DFT results

With PBEsol+U, we obtain for BaCa2RuFe2O9 (P3m1) a magnetization M of 0.62 μB per atom.
Calculations on CeIr2Sn2 (P4/nmm) with HISS yield a magnetization M of 0.21 μB per atom.
With HSE06, we obtain for Fe2Mn (P-3m1) (remark: doubtful) a magnetization M of 3.26 μB per atom.
With WC, we obtain for the FePt3Cu2(010) surface (Cmmm) (film 11.7 angstroms in thickness) a magnetization M of 0.66 μB per atom.
Calculations on Mg4CuO5 (I4/m) with r²SCAN yield a magnetization M of 0.10 μB per atom.
With r2SCAN+rVV10, we obtain for CrSb3Se6S2 (C2/m) a magnetization M of 0.18 μB per atom.
With HSE06, we obtain for the V2TiO5(010) surface (Cmcm) (film 9.6 angstroms in thickness) a magnetization M of 0.50 μB per atom.
Calculations on the HfNb2VN4(11-20) surface (P3m1) (film 5.9 angstroms in thickness) with r²SCAN yield a magnetization M of 0.28 μB per atom.
With HSEsol, we obtain for VO2 (Cmcm) a magnetization M of 0.33 μB per atom.
With r2SCAN+rVV10, we obtain for the double perovskite Ca2CoTeO6(010) surface (film 8.4 angstroms in thickness) a magnetization M of 0.37 μB per atom.
With r²SCAN, we obtain for the MnRhAs(11-20) surface (P6_3mc) (film 4.0 angstroms in thickness) a magnetization M of 1.46 μB per atom.
Calculations on the Sc2MnRh3(010) surface (Cmmm) (film 19.7 angstroms in thickness) with HSEsol yield a magnetization M of 0.79 μB per atom.
With HSE06, we obtain for Ti2ZrMoTe8 (P2/m) (remark: not the ground state) a magnetization M of 0.21 μB per atom.
With HSE06, we obtain for Ni4Au2Ag3 (C2/m) a magnetization M of 0.44 μB per atom.
Calculations on the (110) surface of MnFe2CoNi2 (P4/mmm) (5.2 Å film) with LDA yield a magnetization M of 2.03 μB per atom.
Calculations on the Cs2MoOCl5(100) surface (I4mm) (film 14.3 angstroms in thickness) with r²SCAN yield a magnetization M of 0.11 μB per atom.